Computed values

According to r2SCAN+rVV10, the reaction O-Hf(NMe2)3* + H2O → O-Hf(NMe2)2(OH)* + HNMe2 (co-reactant's ligand exchange; following O-H* + Hf(NMe2)4 → O-Hf(NMe2)3* + HNMe2; the grafted Hf is bonded to one O and one OH of the surface) on OH-covered a-HfO2 with 6.7 OH nm⁻² (1.19 nm² cell) (remark: one patch of a glass that a learned potential made) has a Bader charge of the reacting Hf atom at the transition state of 2.52 e, a Bader charge of the reacting N atom at the transition state of -1.24 e, a Bader charge of the reacting O atom at the transition state of -1.22 e and a Bader charge of the reacting H atom at the transition state of 0.56 e.